DFT results

CsRh48Te8 (P-42m, No. 111) by r2SCAN+rVV10 -> average volume per atom 17.4 Å³/atom
RbCoSe2 (C2/c, No. 15) by r2SCAN+rVV10 -> magnetization M 0.00 μ_B/atom
W18CS35 (P3m1, No. 156) by G0W0 with spin-orbit coupling -> calculated bandgap energy 0.86 eV
Bi2Sn3Se6 (R-3m, No. 166) by r2SCAN+rVV10 -> density 6.74 g cm⁻³, energy above the convex hull of competing phases 21 meV/atom, cohesive energy 3.30 eV atom⁻¹; vs measured: Bi2Sn3Se6 (cubic, Fm-3m): density 6.5578 g/cm³ (calculated from X-ray cell)
HfVN2 (I41/amd, No. 141) by r2SCAN -> largest atomic magnetic moment 1.82 μB, magnetic polarization J 0.00 T
SrAg2V4O12 (P4/nbm, No. 125) by r2SCAN -> modulus of rigidity 22 GPa, Young's modulus (Y) 59 GPa
NaIrSi (P4/nmm, No. 129) by r2SCAN -> modulus of rigidity 41 GPa, Young's modulus (Y) 102 GPa
CuIrO2(10-11) (P63/mmc, No. 194) by r2SCAN+U -> surface energy γ 1.19 J/m2
Ca3Ag2Sn2P4 (P-3m1) by r2SCAN+rVV10 -> average volume per atom 23.4 Å³/atom
W3OsC2 (P-6m2, No. 187) by r2SCAN -> modulus of rigidity 223 GPa, Young's modulus (Y) 559 GPa
Y18FeMo5O36 (P-3) by r2SCAN+U (remark: the magnetic order is undecided) -> largest atomic magnetic moment 4.03 μB, magnetic polarization J 0.06 T, lowest energy among non-FM spin configurations, referenced to FM -3 meV per magnetic atom
α-TeO2 (P41212) by HSE06 -> n-type Fermi surface complexity factor N_v*K* from HSE06 3.5, minimum eigenvalue of the electron effective mass tensor at the HSE06 level 1.45 m0, HSE06 electron effective mass along the heaviest direction 1.74 m0, min[E_CB2(k) − E_CB1(k)] for k near the CBM (HSE06) 0.42 eV, assured Fermi surface complexity factor for electrons from HSE06 3.5, assured DOS mass m_d* for electrons from HSE06 3.51 m0
Na2CaSi (F-43m, No. 216) by r2SCAN -> density 1.95 g cm⁻³, cohesive energy 2.37 eV atom⁻¹
Y5Pd2Au (I4/mcm) by r2SCAN -> density 7.12 g cm⁻³, cohesive energy 4.72 eV atom⁻¹, N(E_F) 0.86 per eV per atom
Aurivillius-phase Bi2W2O9(310) (Pbcn, No. 60) by r2SCAN -> surface energy γ 0.62 J/m2
PbHfS3(001) (Pnma, No. 62) by r2SCAN -> surface energy γ 0.15 J/m2
SrFeGe2 (P21/m, No. 11) by r2SCAN -> largest atomic magnetic moment 2.70 μB, magnetic polarization J 0.00 T, Fermi-level spin polarization magnitude 0.00 %, lowest energy among non-FM spin configurations, referenced to FM -43 meV per magnetic atom
Lu5Cu4Zr10N20 (Cm, No. 8) by r2SCAN (remark: the magnetic order is undecided) -> magnetization M 0.03 μ_B/atom
Zr2N2Te (P42/nmc, No. 137) by r2SCAN -> magnetization M 0.00 μ_B/atom
Ac2AlVO6 (Fm-3m, No. 225) by HSE06 -> magnetization M 0.00 μ_B/atom
MgSi24As28 (C2/m, No. 12) by r2SCAN+rVV10 -> average volume per atom 22.6 Å³/atom
BaZr2As (Cmcm, No. 63) by r2SCAN -> density 5.23 g cm⁻³, energy above the convex hull of competing phases 104 meV/atom, cohesive energy 4.81 eV atom⁻¹, N(E_F) 0.75 per eV per atom
ThCu2As2 (Pnma) by r2SCAN+rVV10 -> magnetization M 0.00 μ_B/atom
LiRh3O6 (P2/m, No. 10) by r2SCAN -> formation enthalpy -1.04 eV atom⁻¹